Relaxed structures from a DFT study of these cases:
- a regular Si-Si bond with added H and F near the interface of SiO2 on Si0.75Ge0.25(001) strained to Si
- a regular Si-Si bond near the interface of SiO2 on Si0.75Ge0.25(001) strained to Si

They can include metastable forms and reference structures, such as a clean host or a free molecule. Learned potentials proposed many of the starting structures, and made any amorphous part.

A periodic cell (FGe20H7O69Si113, charge +2), relaxed in r2SCAN:
210
Lattice="10.8886 0 0 0 10.8886 0 0.5327 0.1803 30.2467" pbc="T T T"
O 2.834 8.222 0.16
O 8.337 2.735 0.262
Si 4.398 4.101 0.622
Si 1.683 7.122 0.591
Si 3.958 9.341 0.621
Si 1.282 1.272 0.668
Si 9.153 9.087 0.737
Si 7.269 1.578 0.754
Si 7.452 7.383 0.755
Si 9.444 3.798 0.867
Si 2.828 5.428 1.836
Si 2.839 0.065 1.949
Si 5.592 8.221 1.938
Si 5.678 2.764 2.042
Si 8.312 5.541 1.978
Si 0.105 8.21 1.963
Si 8.315 10.857 2.075
Si 0.073 2.612 2.162
Si 4.209 6.796 3.238
Si 4.217 1.417 3.314
Si 1.508 4.092 3.298
Si 1.478 9.579 3.313
Si 6.984 4.164 3.376
Si 9.704 6.824 3.367
Si 6.866 9.576 3.388
Si 9.626 1.293 3.493
Si 2.875 8.199 4.628
Si 2.885 2.788 4.692
Ge 0.146 5.43 4.742
Ge 5.534 5.473 4.724
Si 8.306 8.217 4.693
Ge 5.517 0.045 4.77
Si 8.316 2.778 4.75
Ge 0.136 10.84 4.819
Ge 1.519 1.427 6.116
Ge 6.935 1.441 6.147
Si 4.193 4.113 6.132
Si 9.66 4.087 6.147
Ge 1.538 6.865 6.098
Ge 6.946 6.87 6.108
Si 4.157 9.527 6.108
Si 9.617 9.511 6.166
Si 5.557 2.798 7.522
Si 11.017 2.759 7.523
Si 2.873 5.487 7.512
Si 8.302 5.466 7.483
Si 5.548 8.225 7.491
Si 11.011 8.187 7.504
Si 2.848 10.907 7.494
Si 8.302 10.927 7.516
Si 4.179 1.424 8.824
Si 1.512 4.108 8.848
Si 9.644 6.831 8.837
Si 6.921 9.571 8.843
Si 9.64 1.419 8.884
Si 6.948 4.136 8.868
Si 4.208 6.875 8.874
Si 1.48 9.559 8.851
Ge 5.53 0.061 10.204
Si 2.881 2.785 10.226
Ge 10.997 5.443 10.217
Si 8.293 8.206 10.177
Si 2.857 8.25 10.237
Si 8.306 2.806 10.256
Ge 5.569 5.491 10.264
Ge 11.002 10.914 10.259
Ge 1.536 1.427 11.642
Ge 6.866 1.475 11.625
Ge 1.501 6.84 11.6
Si 9.595 9.527 11.59
Si 4.18 9.626 11.631
Si 4.204 4.118 11.65
Si 9.664 4.12 11.671
Ge 6.975 6.891 11.661
Si 10.949 8.164 12.94
Si 8.206 10.888 12.901
Si 11.056 2.786 13.022
Si 2.859 5.466 13.008
Si 5.555 8.294 12.974
Si 2.905 0.103 13.083
Si 5.523 2.821 13.1
Si 8.341 5.502 13.055
Si 9.531 1.391 14.174
Si 1.49 9.466 14.215
Si 4.182 6.951 14.274
Si 1.544 4.12 14.42
Si 6.977 4.162 14.405
Si 9.694 6.857 14.44
Si 6.835 9.675 14.375
Si 4.177 1.518 14.559
Si 11.038 10.962 15.314
Si 8.299 8.338 15.649
Si 8.369 2.734 15.679
Ge 5.663 5.699 15.675
Si 2.798 8.22 15.683
Ge 11.077 5.477 15.828
Ge 5.572 0.149 15.919
Si 3.01 3.052 15.983
O 1.044 1.053 16.223
H 10.513 10.164 16.631
Si 10.035 3.701 17.005
Ge 6.695 7.355 17.007
Si 4.179 4.688 17.13
Si 1.781 6.669 17.123
Si 3.944 9.695 17.053
Si 7.286 1.313 17.174
Si 9.161 9.673 17.314
Si 0.778 2.08 17.474
O 2.287 2.69 17.474
O 8.352 0.132 17.685
O 3.008 5.721 17.657
H 2.999 10.592 17.778
H 9.487 4.072 18.322
O 6.892 2.268 18.434
O 5.027 4.146 18.405
O 1.039 7.359 18.397
Si 5.311 8.589 18.556
O 9.773 8.907 18.587
O 11.213 1.172 18.733
Si 6.331 3.6 19.19
O 7.46 4.791 19.28
Si 10.635 7.693 19.297
O 5.991 9.859 19.338
O 9.696 6.364 19.412
O 4.735 7.547 19.66
F 7.437 7.362 19.768
Si 8.24 6.003 20.027
Si 11.015 1.28 20.352
O 5.891 3.166 20.662
O 11.133 8.225 20.724
O 9.439 1.265 20.754
O 0.803 2.675 20.755
O 4.746 0.765 20.916
Si 5.76 10.398 20.871
O 0.803 10.843 21.015
O 3.341 2.93 21.285
Si 4.745 7.62 21.299
O 7.161 10.929 21.417
Si 4.793 2.289 21.482
O 1.751 5.01 21.579
O 8.287 5.819 21.611
O 5.16 9.139 21.703
Si 11.026 9.524 21.7
Si 1.861 3.386 21.754
O 3.239 7.272 21.752
Si 8.665 0.34 21.856
O 5.789 6.563 21.933
O 9.45 9.815 21.932
Si 2.466 6.096 22.548
Si 7.081 5.958 22.706
O 5.284 2.318 23.018
O 0.838 9.2 23.104
O 1.468 2.869 23.227
O 6.828 4.472 23.247
O 8.669 1.077 23.28
O 3.59 5.264 23.367
O 1.424 6.713 23.606
O 7.518 6.962 23.887
H 1.765 3.323 24.024
Si 6.075 3.29 24.047
Si 0.666 8.011 24.199
O 10.002 7.641 24.382
Si 8.103 1.141 24.792
O 7.098 2.401 24.912
Si 3.85 5.051 24.942
O 5.048 3.989 25.07
Si 8.623 7.175 25.058
O 7.322 10.644 25.129
O 2.504 4.348 25.515
O 4.172 6.476 25.614
O 1.279 8.477 25.603
O 9.36 1.398 25.77
O 8.805 5.741 25.796
O 5.556 8.741 25.969
H 2.775 10.495 25.973
O 8.115 8.317 26.096
Si 6.985 9.482 26.213
O 0.759 2.66 26.442
Si 4.619 7.615 26.679
Si 2.145 9.36 26.654
Si 10.164 2.192 26.919
Si 2.014 3.581 26.854
O 9.363 3.557 27.3
Si 9.025 5.146 27.284
O 3.302 8.366 27.25
O 3.211 2.673 27.435
O 5.402 4.171 27.692
O 6.963 10.2 27.667
O 5.455 6.845 27.844
O 1.16 9.932 27.812
O 1.684 4.722 27.936
O 10.251 6.005 27.931
O 5.397 1.466 27.973
O 10.364 1.137 28.137
O 7.681 5.39 28.138
Si 4.611 2.854 28.214
Si 6.096 5.462 28.392
Si 6.178 0.255 28.716
Si 0.627 5.542 28.827
Si 11.052 10.717 28.811
O 9.937 9.688 29.4
O 1.418 6.778 29.501
O 5.124 10.22 29.533
H 7.703 7.348 29.567
O 7.245 0.957 29.7
O 4.374 3.156 29.801
H 2.3 2.359 29.868
O 10.938 4.523 29.928
O 5.816 5.363 29.994
O 0.948 0.289 30.15

A periodic cell (FGe20H7O69Si113, charge +2), relaxed in r2SCAN:
210
Lattice="10.8886 0 0 0 10.8886 0 0.5327 0.1803 30.2467" pbc="T T T"
O 2.819 8.229 0.146
O 8.323 2.741 0.253
Si 4.389 4.096 0.629
Si 1.667 7.13 0.573
Si 3.943 9.348 0.608
Si 1.273 1.285 0.661
Si 7.441 7.393 0.748
Si 9.143 9.091 0.735
Si 7.262 1.582 0.753
Si 9.425 3.812 0.855
Si 2.813 5.435 1.819
Si 2.831 0.075 1.935
Si 5.58 8.234 1.924
Si 5.673 2.765 2.043
Si 8.297 5.551 1.97
Si 0.098 8.215 1.955
Si 0.065 2.635 2.143
Si 8.312 10.866 2.068
Si 4.197 6.805 3.218
Si 4.209 1.42 3.305
Si 1.498 4.106 3.285
Si 1.472 9.588 3.297
Si 6.976 4.174 3.368
Si 9.695 6.831 3.356
Si 6.857 9.586 3.375
Si 9.624 1.311 3.475
Si 2.87 8.21 4.61
Si 2.876 2.799 4.672
Si 8.312 2.791 4.734
Ge 0.138 5.441 4.731
Ge 5.523 5.486 4.705
Si 8.3 8.23 4.676
Ge 5.511 0.053 4.76
Ge 0.133 10.859 4.794
Ge 1.515 1.438 6.097
Ge 6.932 1.454 6.128
Si 4.184 4.123 6.109
Si 9.652 4.098 6.135
Ge 1.531 6.88 6.08
Ge 6.938 6.881 6.085
Si 4.153 9.533 6.095
Si 9.617 9.533 6.137
Si 8.303 0.053 7.491
Si 5.551 2.813 7.494
Si 11.012 2.767 7.502
Si 2.867 5.498 7.487
Si 8.294 5.486 7.463
Si 5.548 8.233 7.473
Si 11.008 8.215 7.475
Si 2.841 10.918 7.472
Si 4.18 1.432 8.791
Si 1.501 4.125 8.821
Si 6.938 4.152 8.843
Si 4.205 6.88 8.85
Si 9.634 6.872 8.8
Si 1.481 9.57 8.836
Si 6.935 9.577 8.816
Si 9.639 1.428 8.866
Ge 5.538 0.062 10.156
Si 2.876 2.794 10.181
Si 8.302 2.827 10.22
Ge 5.565 5.507 10.247
Ge 10.988 5.493 10.161
Si 8.295 8.224 10.177
Si 2.864 8.255 10.215
Ge 10.989 10.909 10.244
Ge 1.536 1.434 11.592
Ge 6.875 1.47 11.574
Si 4.188 4.125 11.612
Si 9.634 4.202 11.601
Ge 1.489 6.859 11.577
Si 9.601 9.527 11.613
Si 4.22 9.614 11.591
Ge 6.963 6.909 11.655
Si 11.062 2.887 12.879
Si 8.218 10.935 12.896
Si 2.944 0.099 12.995
Si 5.534 2.825 13.023
Si 2.862 5.491 12.972
Si 10.982 8.172 12.975
Si 5.577 8.314 13
Si 8.323 5.537 13.062
Si 9.586 1.548 14.04
Si 1.591 9.509 14.195
Si 1.513 4.141 14.34
Si 4.178 6.946 14.273
Si 4.216 1.488 14.444
Si 6.929 4.163 14.37
Si 6.881 9.68 14.419
Si 9.666 6.871 14.488
H 9.69 9.669 14.844
Si 10.733 10.716 15.023
Si 8.274 2.675 15.607
Ge 5.509 5.556 15.697
Si 2.757 8.16 15.693
Si 2.784 2.777 15.803
Ge 11.003 5.369 15.823
Si 8.336 8.38 15.804
Ge 5.507 0.117 15.91
O 1.76 1.707 16.621
O 10.56 10.915 16.761
Si 9.923 3.545 16.977
Ge 6.617 7.27 16.993
Si 3.944 4.457 17.132
Si 1.673 6.593 17.108
Si 3.895 9.64 17.059
Si 7.187 1.303 17.171
Si 0.327 1.592 17.371
Si 9.247 9.883 17.421
O 2.83 5.555 17.643
O 8.205 0.165 17.827
H 2.943 10.521 17.795
H 9.463 3.903 18.338
O 6.83 2.352 18.365
O 4.855 4.062 18.422
O 0.976 7.336 18.378
Si 5.261 8.53 18.557
O 9.867 9.067 18.662
O 0.402 1.138 18.89
Si 6.235 3.637 19.16
O 7.319 4.884 19.205
O 9.587 6.451 19.335
Si 10.604 7.735 19.299
O 5.93 9.811 19.335
O 4.653 7.511 19.671
F 7.357 7.44 19.79
Si 8.146 6.061 19.976
Si 11.018 1.231 20.487
O 5.875 3.184 20.649
O 9.424 1.181 20.787
O 11.128 8.171 20.754
O 4.764 0.763 20.903
O 0.758 2.628 20.929
Si 5.729 10.358 20.865
O 0.803 10.792 21.137
O 3.331 2.9 21.284
Si 4.686 7.599 21.308
O 7.148 10.832 21.421
Si 4.797 2.284 21.478
O 8.232 5.814 21.551
O 1.733 4.961 21.659
O 5.091 9.123 21.703
Si 1.877 3.343 21.85
O 3.189 7.245 21.789
Si 11.015 9.45 21.762
Si 8.642 0.254 21.88
O 5.747 6.551 21.932
O 9.435 9.734 21.981
Si 2.457 6.059 22.605
Si 7.055 5.95 22.681
O 5.296 2.312 23.01
O 6.827 4.465 23.234
O 0.829 9.116 23.16
O 8.65 1.02 23.286
O 1.59 2.819 23.34
O 3.616 5.244 23.392
O 1.435 6.649 23.695
O 7.508 6.954 23.856
Si 6.088 3.28 24.044
H 1.866 3.312 24.122
Si 0.653 7.942 24.265
O 9.99 7.565 24.415
Si 8.105 1.121 24.8
O 7.117 2.394 24.903
Si 3.876 5.034 24.968
O 5.07 3.968 25.083
Si 8.585 7.139 25.059
O 7.312 10.637 25.152
O 2.528 4.34 25.544
O 4.196 6.46 25.634
O 1.239 8.425 25.674
O 9.375 1.383 25.761
O 8.72 5.7 25.797
O 5.54 8.744 25.986
H 2.761 10.44 25.955
O 8.091 8.292 26.09
Si 6.977 9.469 26.227
O 0.76 2.665 26.458
Si 4.624 7.605 26.701
Si 2.138 9.328 26.68
Si 10.165 2.181 26.918
Si 2.022 3.573 26.878
O 9.346 3.534 27.295
Si 9.007 5.122 27.28
O 3.299 8.339 27.274
O 3.215 2.657 27.451
O 5.398 4.176 27.701
O 6.971 10.183 27.683
O 1.18 9.935 27.84
O 10.26 5.988 27.867
O 5.477 6.847 27.859
O 5.416 1.468 27.96
O 1.699 4.716 27.961
O 10.362 1.126 28.134
Si 4.62 2.848 28.22
O 7.691 5.369 28.177
Si 6.103 5.457 28.41
Si 6.178 0.252 28.715
Si 0.615 5.55 28.807
Si 11.049 10.714 28.821
O 9.932 9.681 29.395
O 1.391 6.796 29.482
O 5.105 10.227 29.518
H 7.697 7.36 29.558
O 7.239 0.95 29.706
H 2.288 2.354 29.845
O 4.383 3.141 29.807
O 10.897 4.549 29.905
O 5.81 5.36 30.008
O 0.924 0.297 30.168

A periodic cell (FGe20H7O69Si113, charge +2), relaxed in r2SCAN:
210
Lattice="10.8886 0 0 0 10.8886 0 0.5327 0.1803 30.2467" pbc="T T T"
O 2.829 8.213 0.157
O 8.335 2.727 0.259
Si 4.396 4.097 0.63
Si 1.677 7.115 0.591
Si 3.951 9.333 0.621
Si 1.279 1.268 0.674
Si 9.147 9.084 0.735
Si 7.266 1.574 0.757
Si 7.45 7.377 0.751
Si 9.446 3.79 0.859
Si 2.822 5.422 1.837
Si 5.589 8.213 1.933
Si 2.834 0.055 1.951
Si 5.678 2.758 2.045
Si 8.312 5.533 1.969
Si 0.101 8.204 1.959
Si 8.312 10.851 2.075
Si 0.07 2.608 2.164
Si 4.208 6.786 3.236
Si 4.216 1.406 3.312
Si 1.508 4.084 3.299
Si 1.474 9.568 3.314
Si 6.988 4.156 3.375
Si 9.702 6.813 3.362
Si 6.862 9.565 3.385
Si 9.627 1.283 3.494
Si 2.873 8.186 4.624
Si 2.883 2.776 4.689
Si 8.315 2.766 4.747
Ge 0.143 5.42 4.739
Ge 5.534 5.462 4.721
Si 8.303 8.204 4.687
Ge 5.514 0.032 4.768
Ge 0.133 10.828 4.821
Ge 1.523 1.412 6.116
Ge 6.935 1.427 6.142
Si 4.194 4.097 6.129
Si 9.66 4.072 6.144
Ge 1.537 6.851 6.094
Ge 6.946 6.857 6.107
Si 4.155 9.512 6.104
Si 9.612 9.494 6.163
Si 11.015 2.74 7.517
Si 5.557 2.78 7.517
Si 2.87 5.469 7.505
Si 8.302 5.451 7.478
Si 5.545 8.21 7.486
Si 11.009 8.171 7.499
Si 2.851 10.891 7.494
Si 8.294 10.907 7.513
Si 4.189 1.402 8.825
Si 1.51 4.089 8.842
Si 9.645 6.814 8.833
Si 1.477 9.543 8.845
Si 6.912 9.554 8.846
Si 9.638 1.395 8.876
Si 6.95 4.115 8.861
Si 4.204 6.858 8.866
Si 2.88 2.759 10.212
Si 8.306 2.78 10.245
Ge 10.995 5.42 10.212
Ge 5.569 5.473 10.248
Si 2.854 8.233 10.227
Si 8.292 8.19 10.168
Ge 5.528 10.93 10.226
Ge 10.997 10.891 10.255
Ge 1.538 1.403 11.633
Ge 6.893 1.444 11.64
Si 4.206 4.093 11.627
Ge 1.5 6.823 11.591
Ge 6.973 6.87 11.646
Si 9.592 9.502 11.589
Si 4.157 9.604 11.641
Si 9.664 4.088 11.659
Si 10.936 8.127 12.932
Si 8.251 10.878 12.933
Si 11.063 2.76 13.009
Si 2.871 5.448 12.981
Si 8.337 5.467 13.027
Si 5.561 8.282 12.954
Si 5.522 2.799 13.078
Si 2.856 10.95 13.102
Si 9.633 1.344 14.22
Si 4.191 6.93 14.244
Si 1.399 9.461 14.253
Si 1.545 4.113 14.386
Si 6.974 4.138 14.382
Si 9.66 6.825 14.42
Si 6.85 9.638 14.366
Si 4.175 1.485 14.524
Si 10.803 10.699 15.542
Si 8.351 2.682 15.634
Si 2.775 8.178 15.634
Ge 5.673 5.687 15.652
Si 8.313 8.315 15.661
Ge 11.084 5.472 15.799
Ge 5.588 0.141 15.891
Si 3.026 3.048 15.923
O 1.08 0.803 16.4
H 1.87 0.309 16.746
Si 10.005 3.689 16.93
Ge 6.649 7.396 16.966
Si 3.953 9.656 16.976
Si 4.204 4.659 17.097
Si 1.804 6.632 17.112
Si 9.351 9.783 17.129
Si 7.31 1.274 17.174
O 2.28 2.622 17.401
Si 0.747 2.116 17.506
O 3.021 5.667 17.635
H 2.969 10.585 17.659
O 8.35 10.978 17.661
H 9.554 4 18.304
O 6.934 2.248 18.429
O 5.052 4.101 18.363
O 1.106 7.307 18.411
O 9.938 8.969 18.415
Si 5.282 8.616 18.55
O 11.2 1.254 18.785
Si 6.363 3.588 19.159
O 7.483 4.794 19.229
Si 10.662 7.739 19.21
O 9.678 6.433 19.317
O 5.945 9.895 19.325
F 7.399 7.368 19.677
O 4.707 7.575 19.654
Si 8.242 6.037 19.954
Si 10.993 1.328 20.407
O 5.913 3.179 20.637
O 11.116 8.263 20.66
O 9.417 1.309 20.782
O 0.79 2.715 20.811
O 4.724 0.799 20.913
Si 5.734 10.43 20.862
O 0.78 10.875 21.025
O 3.351 2.986 21.244
Si 4.737 7.645 21.294
O 7.136 10.962 21.404
Si 4.796 2.33 21.461
O 8.292 5.875 21.543
O 1.744 5.04 21.604
O 5.147 9.167 21.696
Si 10.998 9.533 21.665
Si 1.883 3.42 21.776
O 3.236 7.298 21.763
Si 8.642 0.348 21.852
O 5.794 6.591 21.911
O 9.419 9.817 21.884
Si 2.468 6.125 22.567
Si 7.101 5.986 22.66
O 5.275 2.373 23
O 0.808 9.2 23.067
O 6.867 4.49 23.19
O 8.669 1.048 23.291
O 1.548 2.877 23.25
O 3.598 5.288 23.372
O 1.434 6.74 23.63
O 7.538 6.975 23.853
H 1.852 3.327 24.048
Si 6.101 3.332 24.016
Si 0.662 8.042 24.195
O 10.005 7.66 24.397
Si 8.093 1.147 24.795
O 7.111 2.426 24.878
Si 3.867 5.069 24.945
Si 8.617 7.188 25.049
O 5.106 4.054 25.053
O 7.289 10.666 25.142
O 2.542 4.319 25.51
O 4.144 6.495 25.628
O 1.285 8.546 25.58
O 9.348 1.401 25.777
O 8.794 5.755 25.791
O 5.535 8.752 25.979
H 2.795 10.539 26.008
O 8.093 8.328 26.079
Si 6.966 9.492 26.216
O 0.75 2.666 26.434
Si 4.598 7.63 26.694
Si 2.144 9.398 26.661
Si 10.155 2.202 26.919
Si 2.01 3.579 26.85
O 9.354 3.568 27.29
Si 9.007 5.155 27.279
O 3.281 8.385 27.26
O 3.188 2.665 27.46
O 5.365 4.178 27.693
O 6.955 10.2 27.675
O 1.146 9.954 27.812
O 1.667 4.743 27.903
O 10.226 6.012 27.942
O 5.432 6.853 27.854
O 5.39 1.469 27.974
O 10.354 1.154 28.143
O 7.654 5.389 28.12
Si 4.595 2.852 28.225
Si 6.072 5.464 28.392
Si 6.167 0.257 28.721
Si 0.614 5.541 28.82
Si 11.037 10.73 28.817
O 9.925 9.695 29.398
O 1.408 6.77 29.502
O 5.111 10.22 29.533
H 7.701 7.339 29.563
O 7.235 0.956 29.705
O 4.374 3.147 29.813
H 2.301 2.35 29.874
O 10.941 4.503 29.912
O 5.809 5.358 29.995
O 0.932 0.293 30.158

A periodic cell (FGe20H7O69Si113, charge +2), relaxed in r2SCAN:
210
Lattice="10.8886 0 0 0 10.8886 0 0.5327 0.1803 30.2467" pbc="T T T"
O 2.831 8.217 0.159
O 8.337 2.729 0.256
Si 4.394 4.098 0.612
Si 1.681 7.117 0.588
Si 3.955 9.335 0.618
Si 1.278 1.263 0.661
Si 7.265 1.576 0.747
Si 7.447 7.377 0.746
Si 9.147 9.084 0.726
Si 9.447 3.791 0.861
Si 2.825 5.422 1.835
Si 2.833 0.058 1.947
Si 5.588 8.213 1.935
Si 5.672 2.76 2.036
Si 8.307 5.534 1.97
Si 0.099 8.205 1.958
Si 8.31 10.851 2.07
Si 0.071 2.602 2.16
Si 4.204 6.79 3.235
Si 4.212 1.411 3.307
Si 1.504 4.085 3.292
Si 1.47 9.572 3.31
Si 6.979 4.159 3.37
Si 9.698 6.816 3.359
Si 6.86 9.569 3.382
Si 9.62 1.286 3.489
Si 2.867 8.191 4.628
Si 2.878 2.78 4.69
Si 8.308 2.77 4.748
Ge 0.14 5.422 4.737
Ge 5.529 5.467 4.724
Si 8.299 8.207 4.689
Ge 5.511 0.038 4.766
Ge 0.127 10.832 4.821
Ge 1.512 1.421 6.114
Ge 6.927 1.432 6.143
Si 4.186 4.105 6.127
Si 9.653 4.081 6.142
Ge 1.528 6.856 6.095
Ge 6.938 6.864 6.108
Si 4.15 9.521 6.104
Si 9.605 9.499 6.162
Si 5.547 2.787 7.521
Si 11.008 2.752 7.525
Si 2.862 5.475 7.511
Si 8.295 5.458 7.483
Si 5.537 8.218 7.493
Si 11 8.177 7.503
Si 2.84 10.9 7.496
Si 8.287 10.913 7.516
Si 4.17 1.417 8.826
Si 9.636 6.822 8.838
Si 1.465 9.554 8.845
Si 9.631 1.401 8.874
Si 1.502 4.102 8.854
Si 6.939 4.126 8.862
Si 4.194 6.866 8.869
Si 6.901 9.567 8.852
Si 2.869 2.771 10.234
Si 8.294 2.783 10.242
Ge 10.988 5.438 10.229
Si 2.837 8.241 10.23
Si 8.285 8.202 10.175
Ge 5.508 10.944 10.227
Ge 5.554 5.479 10.256
Ge 10.997 10.908 10.262
Ge 6.86 1.473 11.634
Si 4.193 4.108 11.65
Ge 1.491 6.844 11.611
Ge 6.959 6.884 11.644
Si 9.585 9.523 11.589
Si 4.121 9.629 11.638
Ge 1.525 1.419 11.658
Si 9.661 4.077 11.652
Si 5.52 8.292 12.939
Si 8.219 10.898 12.907
Si 11.044 2.765 13.043
Si 8.316 5.449 13.003
Si 2.854 5.46 13.008
Si 10.943 8.175 12.951
Si 2.846 0.081 13.137
Si 5.507 2.811 13.111
Si 9.572 1.345 14.219
Si 4.18 6.945 14.26
Si 1.397 9.491 14.312
Si 6.795 9.69 14.315
Si 1.546 4.113 14.424
Si 6.958 4.163 14.406
Si 9.678 6.789 14.36
Si 4.164 1.504 14.572
Si 8.126 8.15 15.463
Si 10.93 10.894 15.576
Si 8.38 2.742 15.652
Ge 5.695 5.751 15.677
Si 2.805 8.22 15.663
Ge 11.074 5.487 15.817
Ge 5.595 0.151 15.929
Si 3.02 3.055 15.997
O 1.071 1.095 16.223
H 9.081 9.151 16.182
Si 10.027 3.722 17.002
Si 3.989 9.657 17.038
Si 4.201 4.71 17.116
Si 1.795 6.679 17.105
Ge 6.843 7.252 17.141
Si 7.303 1.363 17.18
Si 9.611 10.131 17.376
Si 0.79 2.112 17.471
O 2.297 2.724 17.503
O 3.01 5.72 17.637
O 8.352 0.185 17.731
H 3.051 10.533 17.805
H 9.47 4.109 18.313
O 6.918 2.347 18.422
O 5.043 4.203 18.41
O 1.073 7.362 18.392
Si 5.375 8.566 18.547
O 9.917 9.038 18.513
O 11.172 1.159 18.706
Si 6.349 3.668 19.193
O 7.457 4.881 19.312
Si 10.673 7.772 19.261
O 5.988 9.875 19.322
O 9.676 6.487 19.382
O 4.773 7.545 19.661
F 7.459 7.477 19.92
Si 8.251 6.094 20.052
Si 11.02 1.311 20.339
O 0.832 2.712 20.674
O 5.91 3.199 20.657
O 11.167 8.282 20.699
O 9.452 1.305 20.761
O 4.766 0.785 20.905
Si 5.774 10.412 20.853
O 0.821 10.891 21.015
O 3.358 2.948 21.265
Si 4.779 7.629 21.297
O 7.178 10.947 21.391
Si 4.812 2.312 21.465
O 1.771 5.039 21.535
O 8.332 5.84 21.629
Si 1.874 3.415 21.702
O 5.19 9.152 21.697
Si 11.048 9.563 21.692
Si 8.673 0.365 21.849
O 3.267 7.294 21.75
O 5.809 6.565 21.947
O 9.471 9.848 21.92
Si 2.476 6.116 22.523
Si 7.111 5.966 22.711
O 5.293 2.341 23.005
O 0.852 9.227 23.098
O 1.439 2.892 23.162
O 6.863 4.477 23.25
O 8.661 1.091 23.278
O 3.581 5.268 23.352
O 1.422 6.731 23.57
O 7.528 6.972 23.898
H 1.738 3.325 23.969
Si 6.085 3.305 24.04
Si 0.677 8.028 24.181
O 10.012 7.666 24.376
Si 8.095 1.146 24.789
O 7.089 2.403 24.916
Si 3.845 5.058 24.925
O 5.056 4.012 25.055
Si 8.64 7.189 25.06
O 7.32 10.645 25.125
O 2.505 4.344 25.498
O 4.157 6.484 25.602
O 1.3 8.479 25.586
O 9.353 1.4 25.769
O 8.834 5.753 25.794
O 5.562 8.736 25.962
H 2.776 10.509 25.974
O 8.127 8.325 26.102
Si 6.988 9.481 26.208
O 0.757 2.655 26.423
Si 2.15 9.366 26.646
Si 4.616 7.616 26.669
Si 2.01 3.579 26.835
Si 10.164 2.193 26.912
O 3.308 8.378 27.248
O 9.372 3.561 27.297
Si 9.028 5.15 27.28
O 3.203 2.671 27.426
O 5.397 4.163 27.683
O 6.96 10.2 27.664
O 5.446 6.838 27.833
O 1.153 9.927 27.8
O 1.671 4.719 27.916
O 5.385 1.459 27.97
O 10.241 6.009 27.951
O 10.367 1.139 28.131
O 7.674 5.387 28.119
Si 4.601 2.85 28.206
Si 6.09 5.456 28.379
Si 6.172 0.253 28.711
Si 0.627 5.535 28.824
Si 11.049 10.714 28.801
O 9.931 9.688 29.391
O 1.426 6.768 29.496
O 5.123 10.216 29.533
H 7.692 7.343 29.559
O 7.24 0.959 29.692
O 4.365 3.154 29.793
H 2.297 2.35 29.863
O 10.951 4.513 29.93
O 5.814 5.356 29.983
O 0.947 0.279 30.143
